Task: estimate the r2SCAN result for chalcopyrite magnesium silicon nitride.
Answer: hole effective mass mh* in the (001) plane 1.9 m₀ and hole eff. mass (c direction) 1.6 m₀

Task: estimate the r2SCAN result for Al2 Ni4 Sc1 Ta1 (P4/mmm, No. 123).
Answer: second-order elastic constant C11 289 GPa, second-order elastic constant C12 85.4 GPa, second-order elastic constant C13 131 GPa, second-order elastic constant C33 228 GPa, second-order elastic constant C44 72.6 GPa and second-order elastic constant C66 43.0 GPa

Q: What does HSE06 give for Ag3 Cl1 S1 (P2₁, No. 4)?
A: The calculated E_gap is 1.37 eV.

Q: What does r²SCAN+rVV10 give for Al2 Si1 Te1 (I4̄2d, No. 122)?
A: The Bader volume averaged over Al sites is 9.5 Å³, the Bader volume averaged over Si sites is 40.8 Å³ and the Bader volume averaged over Te sites is 45.2 Å³.

Task: estimate the HSE06 result for ordered Mg₀.₅Hg₀.₅Se (Cm, No. 8).
Answer: calculated smallest direct band-gap energy Eg,dir 1.58 eV, calculated E_gap with SO coupling 1.48 eV and calculated lowest direct energy gap with spin–orbit effects 1.50 eV

Q: What does r²SCAN+rVV10 give for Cl4 Cu1 In1 (I4̄, No. 82)?
A: The electron density-of-states effective mass is 0.48 m₀, the NC (300 K) is 8.3e+18 cm⁻³, the energy separation to the next conduction band is 2.82 eV, the hole mass is 17 m₀, the mdh* is 24 m₀ and the effective density of states in the valence band at 300 K is 2.9e+21 cm⁻³.

Task: estimate the r²SCAN+rVV10 result for TaF₅ (tantalum pentafluoride) (Cc, No. 9).
Answer: 5d orbital population per Ta atom (occupied states) 2.0, centroid of the occupied Ta 5d PDOS (E_VBM = 0) -3.15 eV, 2p orbital population per F atom (occupied states) 5.5 and centroid of the occupied F 2p PDOS (E_VBM = 0) -1.77 eV

Q: What does r²SCAN+rVV10 give for ICl₅ (iodine pentachloride) (Pm, No. 6)?
A: The volume-normalised absorption cross-section of a small spherical particle in water over 400–700 nm is 15 μm²/μm³ and the volume-normalised absorption cross-section of a small spherical particle in water over 700–1350 nm is 9.6 μm²/μm³.

Q: What does HSE06 give for Cl2 Mn2 O1 (Fddd, No. 70)?
A: The calculated E_gap is 3.63 eV.

Task: estimate the r2SCAN result for LaPt3Sb (I4mm).
Answer: incompressibility 135 GPa

Task: estimate the r²SCAN+rVV10 result for Ga1 La4 S2 Te1 (P2/m, No. 10).
Answer: volume-normalised absorption cross-section of a small spherical particle in water over 400–700 nm 25 μm²/μm³ and volume-normalised absorption cross-section of a small spherical particle in water over 700–1350 nm 12 μm²/μm³

Task: estimate the r2SCAN result for Au1 Pd4 Sb3 Sr2 (P4̄m2, No. 115).
Answer: wavelength of the dip in R(λ) 720 nm and R at the reflectance dip 50 %